Q: What does r²SCAN+rVV10 give for Sn2BaO3 (C2/m)?
A: The mh* normal to the bc plane is 0.39 m₀, the effective hole mass parallel to b is 1.4 m₀ and the mh* along c is 4.8 m₀.